We ran r2SCAN on r2SCAN+rVV10 geometries on a surface O atom (bonded to 2 Hf; accepting an H bond from O; 0.7 Å below the adsorbate-free surface's top heavy atom) beside reacted HBr (split into Br (on Hf) and H (on O)) on hydroxylated monoclinic HfO2 (001) facet with 7.6 μ-OH groups per nm² (coverage 0.95 per nm²) (remark: other products may be lower) and found that its initial-state Bader charge of O (no core hole) is -1.28 e and its QTAIM charge of O in the presence of the core hole, including the hole's charge is -0.77 e.